Calculated properties

HSE06 predicts that P on Si's site next to a vacancy of Si in zinc-blende SiGe in F-43m (an ordered alloy, net spin 0 μB at charge +1 and 1 μB at charge 0) (remark: the same atoms are lower as another defect; the spin is unsure) has a donor level (+/0) above E_v of 0.16 eV and a donor level (+/0) below E_c of 0.93 eV. HSE06 predicts that an interstitial silicon atom in monoclinic As2Te3 (with the pure elements as reservoirs) (remark: a lower state may be missing; not checked against measurements) has an E_f(q = +4, E_F = E_VBM) of -0.22 eV. LDA on r2SCAN+rVV10 geometries predicts that a shorted FeCAP made of (001)-oriented Pca21 ZrO2 and (111)-oriented, titanium-terminated TiN electrodes (8 cation planes thick, rock-salt TiN strained to fit the film, abrupt single-domain model, polarization counted from cubic fluorite, with 1/2 N added for each outermost cation at its top interface, polarized away from the top interface) (remark: the same calculation in HSE06 missed its lab check; a band edge is near the Fermi level in r2SCAN+rVV10, so carriers may spill into the film; electrons in the film probably pin an interface's barrier) has an electron Schottky barrier height with polarization pointing away from the interface of 0.78 eV, an electron Schottky barrier height with polarization pointing toward the interface of 0.25 eV, a hole Schottky barrier height with polarization pointing away from the interface of 3.04 eV and a p-type Schottky barrier with polarisation pointing towards the interface of 3.58 eV. transition-state theory with Eckart tunneling on PW6B95-D3(BJ)//ωB97X-D3(BJ) predicts that SiHF2N(CH3)2 + HF → SiF3N(CH3)2 + H2 (gas-phase protonolysis) (remark: the same calculation in ωB97M-V missed its lab check on rates) has a log10(k_∞/cm³ molecule⁻¹ s⁻¹) at 100 °C of -28.1, a log10(k_∞/cm³ molecule⁻¹ s⁻¹) at 200 °C of -25.1, a log10(k_∞/cm³ molecule⁻¹ s⁻¹) at 300 °C of -23.1 and a log10(k_∞/cm³ molecule⁻¹ s⁻¹) at 400 °C of -21.6. r2SCAN+rVV10 predicts that the band of the symmetric Ge-H stretch of GeH2 bonded to two Ge (one mode per cell) at the reacting site after the step Ge2H6(g) → Ge2H5* + H* (at the two atoms of one dimer (bare Ge and bare Ge)) on otherwise H-covered Si(001)-2×1 (2.4 nm² cell) (remark: the product may have lower forms) has a harmonic frequency of 2105 1/cm, an anharmonic frequency (Morse estimate) of 2025 1/cm and a harmonic wavenumber after deuteration (H → D) of 1495 1/cm. HISS gives a near-interface O vacancy complexed with 2 H atoms at HfO2/Ge(001) (0.4 Å into the amorphous HfO2 from interface 1, the upper (001) face of Ge against HfO2) (remark: one site in one model; includes a wider rearrangement of the stack; not checked against measurements) a −ΔE for the capture of 2 free H atoms, with q = 0 before and after capture of 5.55 eV and an E_b relative to 2 isolated H atoms (E_b > 0 if bound), E_F at the conduction band minimum of Ge of 5.55 eV. ωB97M-V//ωB97X-D3(BJ) predicts that gaseous SeMe(NEt2) (name: (diethylamido)(methyl)selenium) (remark: the ion is at best metastable) has an E(cation//cation) − E(cation//neutral) of -1.06 eV. transition-state theory on rev-vdW-DF2//r2SCAN+rVV10 gives the reaction Bi (adatom) + Si (top layer) → Bi (top layer) + Si (adatom) (an adatom's exchange into the top layer) on adsorbate-free Si(001)-(2×1) (2.36 nm² cell) (remark: not checked against measurements) a log10 of the rate coefficient for crossing the barrier, in s⁻¹, at 400 °C of 5.1, a log10 of the rate coefficient for crossing the barrier, in s⁻¹, at 600 °C of 7.0, a log10 of the rate coefficient for crossing the barrier, in s⁻¹, at 800 °C of 8.1 and a log10 of the rate coefficient for crossing the barrier, in s⁻¹, at 1000 °C of 8.9. rev-vdW-DF2 predicts that the reaction Ti(CH3)Cl3* → Ti(CH3)Cl2* + Cl* on Al-terminated γ-TiAl(110) precovered with 8.8 H per nm² (1.37 nm² cell) (remark: this method missed its lab check on clean surfaces' barriers) has an energy barrier for the surface reaction from the adsorbed initial state of 0.56 eV, an E_TS relative to the gas-phase reactant of -1.86 eV and a ΔΔE_TS (covered − clean, each vs. gas phase) of -0.05 eV. a mean-field microkinetic model on RPBE//rev-vdW-DF2 (worse than guessing on published processes) predicts that thermal ALD of CuAl2 on Al/Cu-terminated θ-CuAl2(101) from Cu(dmap)2, then AlCl3, then H2 (doses: 10 Pa for 2 s then 100 Pa for 10 s then 100 Pa for 10 s, with 5 s purges, dmap: 1-dimethylamino-2-propoxide) (remark: this model missed its lab check; the precursor already loosens a ligand as it lands; the model has no sink for the precursor's carbon, so any that stays limits growth; saturation is unsure, as dense layers rebuild the surface; no growth of CuAl2; that may be false, as this functional puts deposition too far uphill; not yet steady) has a net growth per cycle of aluminum at a deposition temperature of 300 °C of -0.044 atoms/nm² and a net growth per cycle of copper at a deposition temperature of 300 °C of -0.022 atoms/nm². r2SCAN+rVV10 predicts that the reaction O-Ga(NMe2)2* + NH3 → O-Ga(NH2)(NMe2)* + HNMe2 (co-reactant's ligand exchange; following O-H* + Ga(NMe2)3 → O-Ga(NMe2)2* + HNMe2; the grafted Ga is bonded to one O and one OH of the surface) on (101) face of α-cristobalite (SiO2) bearing 4.9 single silanols (≡Si–OH) per square nanometre (1.63 nm² cell) (remark: the saddle covers only a later part of the step) has a ΔE_ZPE for the forward barrier from the adsorbed state of -0.03 eV and a change in zero-point energy from the separated reactants to the transition state of 0.10 eV. RPBE//r2SCAN+rVV10 predicts that the reaction HF(g) → F(surface) + 1/2 H2(g) on initially bare W(100), after adsorbing 1.3 F per nm² (0.80 nm² cell) (remark: r2SCAN+rVV10 missed its lab check; r2SCAN+rVV10's magnetism here may be an artefact) has an integral reaction energy at this coverage, averaged from zero coverage of -1.58 eV. ωB97M-V/SMD//B3LYP-D4 predicts that Si–O bond breaking in SiF3-OAl(OH)2(H2O) (a cluster representing aluminum silicate) via H3O⁺-assisted hydrolysis in water (3 further explicit waters, etchant at 1 mol/L, associative path) (remark: this method missed its lab check; includes the metal's uptake of water; the metal may hold too few waters; forms with a further bridge, which can be much lower, were left out) has a free energy of the pre-reaction complex with respect to the isolated reactants at 25 °C of -27.7 kJ mol⁻¹, a ΔG_TS1 referenced to the separate reactants (Si–O bond making and H transfer, T = 25 °C) of -7.5 kJ mol⁻¹, a relative Gibbs energy of intermediate 1 (adduct, 25 °C, separated reactants = 0) of -23.8 kJ mol⁻¹, a ΔG(separated reactants → TS2) at 25 °C with 2 H transfers in TS2 of 8.7 kJ mol⁻¹, a ΔG of the second intermediate vs. separated reactants (adduct, 25 °C) of -13.1 kJ mol⁻¹ and a G_rel of the 3rd TS (Si–O bond scission with H transfer, T = 25 °C, zero at isolated reactants) of 14.0 kJ mol⁻¹. r2SCAN+rVV10 predicts that tetragonal (P42/nmc) ZrO2 co-doped with La on 6.25% and Sc on 6.25% of the cation sites, with compensating vacancies on 3.12% of the O sites (stress-free, one quasi-random Zr28La2Sc2O62 cell) (remark: the tetragonal cell is distorted, and is tetragonal only on average) has a CN_eff(La) of 7.1, a d_mean(La), bond length of 2.447 angstrom, a CN_eff(Zr) of 6.7, a d_mean(Zr), bond length of 2.152 angstrom, a CN_eff(Sc) of 6.3 and a d_mean(Sc), bond length of 2.135 angstrom. G0W0@ωB97X-D3(BJ)//ωB97X-D3(BJ) predicts that gaseous TaCl2(OEt) (name: dichloro(ethoxo)tantalum) (remark: not checked against measurements; spin-contaminated) has an ionization energy of occupied level 7, counted from the highest, degenerate levels grouped of 13.9 eV, an ionization energy of occupied level 8, counted from the highest, degenerate levels grouped of 14.2 eV, an ionization energy of occupied level 9, counted from the highest, degenerate levels grouped of 14.4 eV, an ionization energy of occupied level 10, counted from the highest, degenerate levels grouped of 15.5 eV, an ionization energy of occupied level 11, counted from the highest, degenerate levels grouped of 17.1 eV and an ionization energy of occupied level 12, counted from the highest, degenerate levels grouped of 17.1 eV. HSE06//r2SCAN+rVV10 gives the reaction HF(g) → HF(surface, split or whole) on restructured fluorinated hexagonal-La2O3(0001) slab with F, after HF adsorption at 0.8 per nm² (1.20 nm² cell) (remark: not checked against measurements; a rebuilt layer, which a real surface needn't reach) an integral reaction energy at this coverage, averaged from zero coverage of -0.94 eV. r2SCAN+rVV10 predicts that a loss peak (mostly the antisymmetric C-H stretch of CH3 bonded to C) in the infrared difference spectrum (after less before, reacting groups only, field normal to the surface, 20 cm-1 line width) of the step O-H* + O-SiH2(NHtBu)* → (O)2SiH2* + tBuNH2 (earlier: SiH2(NHtBu)2 binds at O-H and loses NHtBu as tBuNH2) on a-InGaZnO4 (6.9 OH/nm²) (1.2 nm² cell) (remark: not checked against measurements; one small patch, and a learned potential made the glass; the product may have lower forms) has an integrated IR intensity of a single line as high as the loss peak, per cell of 27 km/mol. HSE06 predicts that a substitutional iridium impurity at the indium site in c-In2O3 (charge +2, spin 1, on the In site with 6 O at a mean 2.18 Å, about Ci symmetry, nucleus: O with 1 Ir at 2.01 Å and 3 In at 2.23 to 2.28 Å, 2.01 Å from the atom with the most spin, mean of 2 alike) has a ¹⁷O isotropic hyperfine coupling constant of -1.20 MHz, an anisotropic part b of the ¹⁷O hyperfine interaction (A∥ = a_iso + 2b) of -3.56 MHz, a ¹⁷O nuclear quadrupole coupling e²Qq/h of -5.22 MHz, a quadrupole asymmetry parameter of 0.11, a net unpaired spin inside the atomic Voronoi polyhedron of 0.033 electrons and a PAW-sphere p spin population of the atom of 0.019 electrons. HSE06 on r2SCAN geometries gives an O atom (bonded to 3 Ga; 2.82 Å from the defect) at an O vacancy with one H 4.3 Å away (charge +1; as H on metal; the missing O was bonded to 1 In and 2 Ga; the metals nearest to the vacant site are Ga at 1.9 Å, In at 2.0 Å, Ga at 2.3 Å, In at 2.9 Å and Ga at 3.5 Å) in amorphous oxide of In and Ga in the atomic ratio 1:2 (remark: such values missed their lab check; a learned potential made the glass) a ¹⁷O NMR quadrupolar coupling parameter C_Q of 6.72 MHz. DD-PBE0 gives interstitial H in amorphous In-Hf oxide (In:Hf = 5:1) (remark: a learned potential made the glass; not checked against measurements; only 7 of 18 sites gave a value; in r2SCAN it would probably ionise first at some sites; a larger cell would probably lower r2SCAN's barrier at some sites) a standard deviation over sites of the lowest single-hop barrier, charge -1, from H on metal to a hydroxyl of 0.28 eV. transition-state theory with Eckart tunneling on ωB97M-V//ωB97X-D3(BJ) gives the gas-phase reaction between WOF4 and SiH3 yielding WOF3 and SiH3F by abstraction (remark: not checked against measurements; a lower saddle may exist; strong spin-orbit coupling is left out) a log10 per-collision reaction probability (HPL, 100 °C) of -7.4, a log10 per-collision reaction probability (HPL, 200 °C) of -6.7, a log10 per-collision reaction probability (HPL, 300 °C) of -6.2 and a log10 per-collision reaction probability (HPL, 400 °C) of -5.9. DD-r2SCAN predicts that the complex formed by a substitutional carbon impurity at the aluminum site and a vacant oxygen site in α-Al2O3 (net spin 2 μB at charge -1 and 1 μB at charge -2) (remark: the same atoms are lower as another defect; it has rearranged away from the named sites; such values missed their lab check) has an E(q = -1, R_eq of q = -2) − E(q = -1, R_eq of q = -1) of 1.90 eV, a dimensionless Huang–Rhys coupling constant S for the defect relaxing in charge state -1 from its charge -2 geometry of 24, an effective vibrational quantum ħΩ at charge -1 along the generalized coordinate Q between charge states -1 and -2 of 74 meV, an E(q = -2, R_eq of q = -1) − E(q = -2, R_eq of q = -2) of 1.92 eV, a dimensionless Huang–Rhys coupling constant S for the defect relaxing in charge state -2 from its charge -1 geometry of 25 and an effective vibrational quantum ħΩ at charge -2 along the generalized coordinate Q between charge states -1 and -2 of 72 meV. r2SCAN gives aluminum on the nitrogen site in AlN (net spin 2 μB at charge 0 and 1 μB at charge -1) (remark: from an extrapolated curve; such barriers missed their lab check, and real ones can be far lower) a height of the crossing point above the initial-state minimum in the configuration coordinate diagram, electron capture at q = 0 of 0.22 eV. HSE06 on r2SCAN geometries gives an O atom (bonded to 2 Ga and 1 Zn; 2.10 Å from the defect) at an O vacancy holding two H (charge +2; as one H on metal and a hydroxyl; the missing O was bonded to 2 Ga and 1 Zn; nearest metals Ga at 1.7 Å, Zn at 2.0 Å, Ga at 2.5 Å, Zn at 2.9 Å and Ga at 3.1 Å) in amorphous oxide of Ga and Zn in the atomic ratio 2:1 (remark: such values missed their lab check; a learned potential made the glass; includes a lasting rearrangement of the glass) a ¹⁷O NMR quadrupolar coupling parameter C_Q of 3.94 MHz. dielectric-dependent range-separated hybrid r2SCAN gives 1T-SnSe2 (monolayer, free-standing), defect: N adatom (remark: a further charge may be stable; a charge is only barely stable) an equilibrium charge state at midgap of 0.00 e, a maximum stable defect charge q_max of 2 e and a minimum stable charge state of -1 e. optB88-vdW on rev-vdW-DF2 geometries gives an ordered monolayer of the phosphonic acid C10H6F17O3P (R-PO(OH)2 → RPO3H* + H*, R = 1H,1H,2H,2H-perfluorodecyl, H* on a surface anion) on pristine (110) surface of rutile GeO2 (remark: this kind of calculation missed its lab check; sensitive to the slab's thickness; at one density or more, a proton has passed between the heads, so the equation gives their average form; at one density or more, protons moved, so the layer isn't quite the equation's product) a most favourable monolayer density in terms of energy per molecule (of 2.24, 2.8 and 3.74) of 2.80 molecules/nm². r2SCAN predicts that a Ga atom (bonded to 4 O; 3.43 Å from the defect) at an O vacancy (charge 0; the missing O was bonded to 4 Zn; nearest metals Zn at 1.7 Å, Zn at 1.8 Å, Zn at 2.0 Å, Zn at 3.1 Å and Zn at 3.3 Å) in amorphous oxide of Ga and Zn in the atomic ratio 1:2 (remark: such values missed their lab check; a learned potential made the glass) has a gallium-71 quadrupolar coupling C_Q of -12.9 MHz and a η (EFG) of 0.54. binary-encounter-Bethe (BEB) theory on G0W0 levels//ωB97X-D3(BJ) gives gaseous RuO2(OH) (name: hydroxodioxoruthenium) (remark: not checked against measurements) a total electron ionization cross section at 12 eV of 0.193 Å², a total electron ionization cross section at 15 eV of 1.00 Å², a total electron ionization cross section at 20 eV of 2.98 Å², a total electron ionization cross section at 30 eV of 5.93 Å², a total electron ionization cross section at 50 eV of 8.75 Å² and a total electron ionization cross section at 70 eV of 9.70 Å². RPBE on rescaled r2SCAN geometries predicts that decohesion at a (111) layer of nickel atoms substituting for gold in Au in Fm-3m, no. 225 (3.39 Ni per nm² or 1 per 4 primitive cells of the plane, neutral cell, cut between atomic planes 2.38 Å apart) (remark: not checked against measurements; may be of another magnetic state) has a relaxed W_sep (total for the two surfaces) of 1.317 J/m2. harmonic transition-state theory on optB88-vdW//rev-vdW-DF2 gives the dissociation of adsorbed CHN(CH)CHCHN into adsorbed CHN(C)CHCHN and H on the Co/Si-terminated CoSi2(110) surface (remark: the same calculation in rev-vdW-DF2 missed its lab check on barriers; the surface itself rearranges) a base-10 logarithm of the per-site reverse rate constant in s⁻¹ at 300 °C and unit coverages of 7.0. LAK on r2SCAN geometries gives an O atom (bonded to 2 In and 1 Ga; 3.11 Å from the defect) at an O vacancy holding one H (charge +1; as H on metal; the missing O was bonded to 3 In and 1 Ga; nearest metals In at 2.1 Å, In at 2.3 Å, In at 2.3 Å, Ga at 2.4 Å and Ga at 3.7 Å) in amorphous In-Ga-Zn-O (In:Ga:Zn = 3:2:1) (remark: such values missed their lab check; a learned potential made the glass) a ¹⁷O NMR quadrupolar coupling parameter C_Q of 4.89 MHz. r2SCAN molecular dynamics predicts that one impact of a neutral 50 eV Ar atom on Mo(110), with half a layer of O in threefold hollows (2×1) (incident at 30° from the normal, on a line that passes 0.18 Å from Mo at the top and 1.82 Å from O 1.1 Å above the top, slab at 0 K, depths below the host's highest atom, negative above it) (remark: one trajectory, not a mean) has a potential energy change at 24.7 fs of 36.22 eV, a potential energy change at 35.4 fs of 7.60 eV, a potential energy change at 45.3 fs of 16.68 eV, a potential energy change at 54 fs of 16.44 eV, a potential energy change at 62.6 fs of 15.26 eV and a potential energy change at 71.2 fs of 18.45 eV.